Simulation summary

Crystal & Space group & Functional & Result \\
\hline
CuCo(PO$_4$)$_2$ & P2$_1$/m & r²SCAN+U & maximum spin moment within an atomic sphere 2.99 μ_B \\
MgCu2Au & Pmmn & DFT-r2SCAN & elastic constant C$_{44}$ 40.8 GPa; elastic constant C$_{55}$ 16.5 GPa; elastic constant C$_{66}$ 32.9 GPa \\
Ca$_5$In$_2$ & Ibam & DFT-r2SCAN & elastic shear modulus 19.6 GPa; Young's modulus 47.8 GPa; Poisson's ratio σ 0.22; ρ 3.07 g/cc; bulk modulus B 28.4 GPa; A^U 0.21 \\
Sc$_3$MgIr$_4$ & R-3m & DFT-r2SCAN & NN Sc–Ir separation 2.70 angstrom; NN Mg–Ir separation 2.76 angstrom \\